DFT results

- Mg4K2SiAs2 (space group I4/mmm, No. 139): r²SCAN theoretical density 2.63 g/cm³, energy relative to competing phases 0 meV/atom, cohesion energy 2.74 eV atom⁻¹
- CdSb2 (space group P41212, No. 92): Boltzmann equation in r2SCAN+rVV10 fraction of the phonon thermal conductivity carried by interband tunneling at 300 K (r2SCAN BTE) 4.00 %, ratio of κL in the most conductive direction to that in the least conductive at 300 K (Boltzmann transport, r²SCAN) 1.23, smallest principal value of the lattice thermal conductivity tensor at 300 K from the Boltzmann transport equation with r²SCAN 2.21 W/m·K, average relative linewidth ⟨Γ/ω⟩ at 300 K from the r2SCAN phonon Boltzmann equation 2.00 %, r2SCAN BTE lattice thermal conductivity at 300 K, averaged over x, y and z 2.55 W/m·K
- AuPd3O4 (space group Cmmm, No. 65): r2SCAN, with independent particles film k at 193 nm 1.62, real part of the film's complex refractive index at 193 nm 2.00
- Nb5GeSb2(321) slab (space group I4/mcm, No. 140): r2SCAN+rVV10 γ_surf 1.80 J m-2
- AlYLiB6(013) slab (space group Pmma, No. 51): r²SCAN work function 3.68 eV
- CuAuAl2Te4 (space group I-4): r²SCAN calculated E_gap 1.25 eV
- Sc2O3(0001) slab (space group R-3c, No. 167): r²SCAN γ_surf 1.72 J m-2
- Bi4Co4Hf3Sc2CaTe2 (space group P3m1, No. 156): HSE06 calculated E_gap 0.18 eV
- AlZnAuLi3As3(301) slab (space group C2221, No. 20): r²SCAN γ_surf 0.58 J m-2
- Ag2LiAsTeS3 (space group Pmn21, No. 31): at 0 K, r2SCAN maximum rij^S 11.48 pm/V, largest product of refractive index cubed and clamped Pockels coefficient 255.7 pm/V, n³r^S/ε in the optimum orientation (ε ∥ applied field) 24.84 pm/V
- Cu2PmBS4 (space group P3121, No. 152), temperature: 300: r²SCAN largest principal value of the r2SCAN BTE lattice thermal conductivity tensor at 300 K 2.03 W/m·K, isotropic average of the lattice thermal conductivity tensor at 300 K without isotopic disorder (phonon Boltzmann equation, r2SCAN meta-GGA) 2.04 W/m·K, τ_4ph⁻¹/τ_tot⁻¹ for heat-carrying modes (r2SCAN-BTE, T = 300 K) 6.6 %, phonon MFP at 50% of cumulative κL at 300 K from the Boltzmann transport equation with r2SCAN 41.5 nm, r2SCAN phonon thermal conductivity in the a direction at 300 K from Boltzmann transport theory 2.03 W/m·K, b-axis κl at T = 300 K obtained by solving the BTE with the r²SCAN functional 2.03 W/m·K
- WSeS (space group P-3m1, No. 164): r2SCAN+D4 average sound velocity vm 1.57 km/s, maximum speed of sound in any direction 5.19 km/s, minimum sound velocity over all directions 0.88 km/s, longitudinal acoustic impedance of the polycrystalline aggregate 27.4 MRayl, amorphous limit of the lattice thermal conductivity at 300 K from the Cahill model 0.52 W/m·K